CaO11Si4V (Pna21)
functional: r2SCAN+U and HSE06
remark: signs depend on the cell's orientation
piezoelectric charge constant (d15): 0.7 pC/N
piezoelectric charge constant (d24): 2.7 pC/N
piezoelectric charge constant (d31): 0.1 pC/N
piezoelectric charge constant (d32): -1.5 pC/N
piezoelectric charge constant (d33): 2.3 pC/N

3R-Se2W (R3m)
functional: r2SCAN+rVV10 and r2SCAN
remark: signs depend on the cell's orientation
piezoelectric charge constant (d15): 1.0 pC/N
piezoelectric charge constant (d22): -2.2 pC/N
piezoelectric charge constant (d31): -0.1 pC/N
piezoelectric charge constant (d33): 1.9 pC/N